BeZnSeTe in R3m, +4.5% uniaxial strain along [1-100], other dimensions held by DSH -> computed min. direct gap 2.455 eV
MgAg2SnS4 in I-42m, tetragonal, at the lattice parameters of MgAg2SnSe4 by AM05 -> computed min. direct gap 0.481 eV
NbRu3Si2 in P4/mmm by WC -> electronic density of states near the Fermi level (within about 0.4 eV) 0.556 states/eV per atom
NbTiSi in P-62m, hexagonal by r2SCAN -> atomic volume 16 Å³ per atom
ordered Mg0.75Cd0.25Te in P-43m, cubic by BLYP (remark: without LO-TO splitting) -> ω_max(Γ) 249 cm⁻¹
Hf4CB3 in P4/mmm by MACE-MPA-0 (machine-learned potential) (remark: without LO-TO splitting) -> ω_max(Γ) 499 cm⁻¹
V2MoAu in P4/mmm, tetragonal, at the lattice parameters of Ti2MoAu by r2SCAN -> electronic density of states near the Fermi level (within about 0.2 eV) 1.179 states/eV per atom, average v_F 2.502 10⁵ m/s, direction-averaged Drude plasma frequency 4.127 eV, in-plane Drude plasma frequency 4.119 eV, c-axis Drude plasma frequency 4.143 eV, ρ_0λ averaged over transport directions 8.947 10⁻¹⁶ Ω m²
Ag2MnInO4 in C2/m by LDA -> total magnetic moment per atom 0.0 μB/atom